Compound	System	Theory	Remark	Adsorption energy E$_{ads}$ (negative = exothermic) [eV]
trisilylamine adsorbed on a free monolayer of h-BN	intact molecule, surface coverage 0.74 nm^-2	ωB97M-V//r²SCAN+rVV10	not checked against measurements	-0.61
HCOOH on a free-standing MoS$_2$ monolayer	intact molecule, surface coverage 0.72 nm^-2	rev-vdW-DF2//r²SCAN+rVV10	not checked against measurements	-0.22
AlMe3/Ge(100)-(2×1):Cl with one Cl on each dimer atom	intact molecule, surface coverage 0.78 nm^-2	ωB97M-V//r²SCAN+rVV10	not checked against measurements; counts from the monomer, though the vapour can be largely dimers; at best metastable, as a reacted form is lower in r2SCAN+rVV10	-0.41
CF$_2$ on amorphous HfO$_2$ bearing 6.7 nm⁻² F	intact molecule, surface coverage 0.84 nm^-2	HSE06-D3//r²SCAN+rVV10	not checked against measurements; one small patch, and a learned potential made the glass; the surface is metastable, as it has a lower form; at best metastable, as a reacted form is lower in r2SCAN+rVV10; a bond of the surface opens	-1.44